According to r2SCAN, RuPd$_3$As$_2$ (Ibam) has an electrons per atom (filled shells, As 4p) of 3.4 and a band centre from the Fermi level (filled shells, As 4p) of -4.85 eV.

According to r2SCAN, MgTiNiRh (F-43m) has an electrons per atom (filled shells, Ti 3d) of 2.9, a band centre from the Fermi level (filled shells, Ti 3d) of -2.50 eV, an electrons per atom (filled shells, Ni 3d) of 8.9, a band centre from the Fermi level (filled shells, Ni 3d) of -2.27 eV, an electrons per atom (filled shells, Rh 4d) of 8.5 and a band centre from the Fermi level (filled shells, Rh 4d) of -3.21 eV.

According to r2SCAN, Mg5Ga2Sn2 (Cmce) has an electrons per atom (filled shells, Ga 4s) of 1.5, a band centre from the Fermi level (filled shells, Ga 4s) of -6.41 eV, an electrons per atom (filled shells, Ga 4p) of 3.3, a band centre from the Fermi level (filled shells, Ga 4p) of -2.62 eV, an electrons per atom (filled shells, Sn 5s) of 1.8 and a band centre from the Fermi level (filled shells, Sn 5s) of -7.05 eV.

According to r2SCAN, La3In4Al2 (C2/m) has an electrons per atom (filled shells, In 5p) of 2.1, a band centre from the Fermi level (filled shells, In 5p) of -2.33 eV, an electrons per atom (filled shells, Al 3p) of 2.0 and a band centre from the Fermi level (filled shells, Al 3p) of -2.50 eV.

According to r2SCAN, Ba$_2$InSbO$_6$ (Fm$\bar{3}$m) has an electrons per atom (filled shells, Sb 5s) of 0.7, a band centre from the valence band top (filled shells, Sb 5s) of -7.67 eV, an electrons per atom (filled shells, Sb 5p) of 1.1, a band centre from the valence band top (filled shells, Sb 5p) of -4.29 eV, an electrons per atom (filled shells, O 2p) of 5.2 and a band centre from the valence band top (filled shells, O 2p) of -1.69 eV.

At the r2SCAN level, BaAg$_3$Si$_2$ (C2/m) shows an electrons per atom (filled shells, Ba 5p) of 6.0, a band centre from the Fermi level (filled shells, Ba 5p) of -13.43 eV, an electrons per atom (filled shells, Ag 4d) of 9.8, a band centre from the Fermi level (filled shells, Ag 4d) of -5.08 eV, an electrons per atom (filled shells, Si 3p) of 3.5 and a band centre from the Fermi level (filled shells, Si 3p) of -2.62 eV.

According to r²SCAN+U, PbScPuO$_6$ (P$\bar{3}$1c) has an electrons per atom (filled shells, Pb 6s) of 1.8, a band centre from the valence band top (filled shells, Pb 6s) of -5.20 eV, an electrons per atom (filled shells, Pb 6p) of 0.7, a band centre from the valence band top (filled shells, Pb 6p) of -3.33 eV, an electrons per atom (filled shells, Sc 3d) of 1.1 and a band centre from the valence band top (filled shells, Sc 3d) of -2.75 eV.

At the r2SCAN level, Ti$_4$CuZnC$_2$ (P$\bar{6}$m2) shows an electrons per atom (filled shells, Ti 3d) of 2.9, a band centre from the Fermi level (filled shells, Ti 3d) of -2.18 eV, an electrons per atom (filled shells, Cu 3d) of 9.7, a band centre from the Fermi level (filled shells, Cu 3d) of -3.10 eV, an electrons per atom (filled shells, Zn 3d) of 9.9 and a band centre from the Fermi level (filled shells, Zn 3d) of -6.83 eV.

According to r2SCAN, Co$_5$Ni$_3$ (Cmmm) has an electrons per atom (filled shells, Co 3d) of 7.7, a band centre from the Fermi level (filled shells, Co 3d) of -2.96 eV, an electrons per atom (filled shells, Ni 3d) of 8.8 and a band centre from the Fermi level (filled shells, Ni 3d) of -2.36 eV.

At the r2SCAN level, HfZrTiPd4As4 (Pm) shows an electrons per atom (filled shells, Pd 4d) of 9.2, a band centre from the Fermi level (filled shells, Pd 4d) of -3.73 eV, an electrons per atom (filled shells, As 4s) of 1.6, a band centre from the Fermi level (filled shells, As 4s) of -12.04 eV, an electrons per atom (filled shells, As 4p) of 3.7 and a band centre from the Fermi level (filled shells, As 4p) of -4.12 eV.

At the r²SCAN+U level, Sr$_3$Fe$_2$NbO$_9$ (P$\bar{3}$m1) shows an electrons per atom (filled shells, Fe 3d) of 5.6, a band centre from the Fermi level (filled shells, Fe 3d) of -6.51 eV, an electrons per atom (filled shells, Nb 4d) of 2.6, a band centre from the Fermi level (filled shells, Nb 4d) of -4.84 eV, an electrons per atom (filled shells, O 2p) of 5.1 and a band centre from the Fermi level (filled shells, O 2p) of -3.19 eV.

At the r2SCAN level, SrRuIrGa2 (I-4m2) shows an electrons per atom (filled shells, Ru 4d) of 7.6, a band centre from the Fermi level (filled shells, Ru 4d) of -1.46 eV, an electrons per atom (filled shells, Ir 5d) of 8.2, a band centre from the Fermi level (filled shells, Ir 5d) of -2.14 eV, an electrons per atom (filled shells, Ga 4s) of 1.2 and a band centre from the Fermi level (filled shells, Ga 4s) of -6.51 eV.

At the r2SCAN level, Zr$_2$NiIr$_2$CuAl$_2$ (P$\bar{4}$m2) shows an electrons per atom (filled shells, Cu 3d) of 9.7, a band centre from the Fermi level (filled shells, Cu 3d) of -3.45 eV, an electrons per atom (filled shells, Al 3p) of 2.5 and a band centre from the Fermi level (filled shells, Al 3p) of -3.62 eV.

At the r2SCAN level, Mg$_2$Ir$_2$Ge (P4/mbm) shows an electrons per atom (filled shells, Ir 5d) of 8.4, a band centre from the Fermi level (filled shells, Ir 5d) of -3.46 eV, an electrons per atom (filled shells, Ge 4s) of 1.5, a band centre from the Fermi level (filled shells, Ge 4s) of -10.43 eV, an electrons per atom (filled shells, Ge 4p) of 3.1 and a band centre from the Fermi level (filled shells, Ge 4p) of -4.96 eV.

According to r2SCAN, La6AuGa (I4/mmm) has an electrons per atom (filled shells, La 5d) of 2.3, a band centre from the Fermi level (filled shells, La 5d) of -1.16 eV, an electrons per atom (filled shells, La 4f) of 0.1, a band centre from the Fermi level (filled shells, La 4f) of -0.83 eV, an electrons per atom (filled shells, Au 5d) of 9.6 and a band centre from the Fermi level (filled shells, Au 5d) of -4.68 eV.

According to r2SCAN, ordered Rb$_{0.25}$Li$_{0.75}$ZnF$_3$ (Im$\bar{3}$) has an electrons per atom (filled shells, Rb 4p) of 6.0, a band centre from the valence band top (filled shells, Rb 4p) of -7.51 eV, an electrons per atom (filled shells, Zn 3d) of 10, a band centre from the valence band top (filled shells, Zn 3d) of -3.09 eV, an electrons per atom (filled shells, F 2p) of 5.8 and a band centre from the valence band top (filled shells, F 2p) of -2.59 eV.

At the r²SCAN+rVV10 level, C$_{20}$H$_{22}$F$_4$O$_6$S$_2$ (C2) shows an electrons per atom (filled shells, C 2p) of 2.8, a band centre from the valence band top (filled shells, C 2p) of -4.29 eV, an electrons per atom (filled shells, H 1s) of 0.7, a band centre from the valence band top (filled shells, H 1s) of -4.83 eV, an electrons per atom (filled shells, O 2p) of 4.7 and a band centre from the valence band top (filled shells, O 2p) of -3.21 eV.

According to r²SCAN+rVV10, Bi$_4$SnS$_7$ (Cm) has an electrons per atom (filled shells, Bi 6s) of 2.0, a band centre from the valence band top (filled shells, Bi 6s) of -10.84 eV, an electrons per atom (filled shells, Bi 6p) of 2.2, an electrons per atom (filled shells, Sn 5s) of 1.8, a band centre from the valence band top (filled shells, Sn 5s) of -5.41 eV and an electrons per atom (filled shells, Sn 5p) of 1.7.

According to r²SCAN+rVV10, Rb$_3$Bi$_2$As (C2/c) has an electrons per atom (filled shells, As 4s) of 1.8, a band centre from the Fermi level (filled shells, As 4s) of -10.37 eV, an electrons per atom (filled shells, As 4p) of 3.9 and a band centre from the Fermi level (filled shells, As 4p) of -2.38 eV.

At the r2SCAN level, Ba$_6$Ni$_{25}$S$_{27}$ (Pm$\bar{3}$m) shows an electrons per atom (filled shells, Ba 5p) of 6.0, a band centre from the Fermi level (filled shells, Ba 5p) of -13.45 eV, an electrons per atom (filled shells, Ni 3d) of 8.7, a band centre from the Fermi level (filled shells, Ni 3d) of -2.21 eV, an electrons per atom (filled shells, S 3p) of 4.8 and a band centre from the Fermi level (filled shells, S 3p) of -4.75 eV.

At the r²SCAN+rVV10 level, C26H34N2O4 (P-1) shows an electrons per atom (filled shells, C 2p) of 2.8, a band centre from the valence band top (filled shells, C 2p) of -5.65 eV, an electrons per atom (filled shells, H 1s) of 0.7, a band centre from the valence band top (filled shells, H 1s) of -5.75 eV, an electrons per atom (filled shells, O 2p) of 4.4 and a band centre from the valence band top (filled shells, O 2p) of -4.28 eV.

At the r2SCAN level, LaMoO$_4$Cl (C2/m) shows an electrons per atom (filled shells, O 2p) of 4.7, a band centre from the valence band top (filled shells, O 2p) of -2.57 eV, an electrons per atom (filled shells, Cl 3p) of 5.4 and a band centre from the valence band top (filled shells, Cl 3p) of -0.76 eV.

According to r2SCAN, Na3Ca2TaO6 (C2/m) has an electrons per atom (filled shells, Ta 5d) of 2.4, a band centre from the valence band top (filled shells, Ta 5d) of -2.83 eV, an electrons per atom (filled shells, O 2p) of 5.2 and a band centre from the valence band top (filled shells, O 2p) of -1.36 eV.

At the r2SCAN level, ordered In$_{0.75}$Ga$_{1.25}$O$_3$ (Ia$\bar{3}$d) shows an electrons per atom (filled shells, Ga 4p) of 0.8, a band centre from the valence band top (filled shells, Ga 4p) of -3.10 eV, an electrons per atom (filled shells, O 2p) of 4.9 and a band centre from the valence band top (filled shells, O 2p) of -1.99 eV.

According to r2SCAN, In$_5$Sb (P$\bar{6}$2m) has an electrons per atom (filled shells, In 5s) of 1.4, a band centre from the Fermi level (filled shells, In 5s) of -4.40 eV, an electrons per atom (filled shells, In 5p) of 1.6, a band centre from the Fermi level (filled shells, In 5p) of -3.75 eV, an electrons per atom (filled shells, Sb 5s) of 1.7 and a band centre from the Fermi level (filled shells, Sb 5s) of -8.75 eV.

At the r²SCAN+U level, Cs$_2$LaPu$_3$O$_{12}$ (C2/m) shows an electrons per atom (filled shells, Cs 5p) of 5.9, a band centre from the valence band top (filled shells, Cs 5p) of -6.82 eV, an electrons per atom (filled shells, La 5d) of 1.0, a band centre from the valence band top (filled shells, La 5d) of -2.97 eV, an electrons per atom (filled shells, La 4f) of 0.2 and a band centre from the valence band top (filled shells, La 4f) of -1.78 eV.

At the r2SCAN level, Al$_2$B$_{12}$H$_{12}$ (Fm$\bar{3}$) shows an electrons per atom (filled shells, Al 3p) of 0.4, a band centre from the valence band top (filled shells, Al 3p) of -3.98 eV, an electrons per atom (filled shells, B 2p) of 2.4, a band centre from the valence band top (filled shells, B 2p) of -3.62 eV, an electrons per atom (filled shells, H 1s) of 0.9 and a band centre from the valence band top (filled shells, H 1s) of -3.76 eV.

At the r2SCAN level, η-Mn$_3$N$_2$ shows an electrons per atom (filled shells, Mn 3d) of 5.4, a band centre from the Fermi level (filled shells, Mn 3d) of -3.51 eV, an electrons per atom (filled shells, N 2p) of 4.4 and a band centre from the Fermi level (filled shells, N 2p) of -5.34 eV.

At the r2SCAN level, Ba$_3$In$_8$Al$_3$ (C2/m) shows an electrons per atom (filled shells, Al 3p) of 2.2 and a band centre from the Fermi level (filled shells, Al 3p) of -2.70 eV.

According to r²SCAN+U, Fe$_2$AlO$_2$(BO$_3$) (Pbam) has an electrons per atom (filled shells, Fe 3d) of 6.2, a band centre from the valence band top (filled shells, Fe 3d) of -3.93 eV, an electrons per atom (filled shells, Al 3p) of 0.7, a band centre from the valence band top (filled shells, Al 3p) of -6.47 eV, an electrons per atom (filled shells, B 2p) of 1.0 and a band centre from the valence band top (filled shells, B 2p) of -7.14 eV.

At the r2SCAN level, ScIn$_2$ (Cmmm) shows an electrons per atom (filled shells, Sc 3d) of 1.9, a band centre from the Fermi level (filled shells, Sc 3d) of -1.50 eV, an electrons per atom (filled shells, In 5s) of 1.1, a band centre from the Fermi level (filled shells, In 5s) of -5.65 eV, an electrons per atom (filled shells, In 5p) of 2.2 and a band centre from the Fermi level (filled shells, In 5p) of -3.08 eV.

At the r²SCAN+rVV10 level, RbYCuSe$_3$ (P2$_1$/m) shows an electrons per atom (filled shells, Rb 4p) of 6.0, a band centre from the Fermi level (filled shells, Rb 4p) of -10.43 eV, an electrons per atom (filled shells, Y 4d) of 1.8, an electrons per atom (filled shells, Cu 3d) of 9.6, a band centre from the Fermi level (filled shells, Cu 3d) of -2.44 eV and an electrons per atom (filled shells, Se 4p) of 4.8.